[r2SCAN-L] Ta₃Ru₃Ga₂ in R3m, no. 160: mean density of states in a window of roughly ±0.2 eV centred on E_F = 0.635 states/eV per atom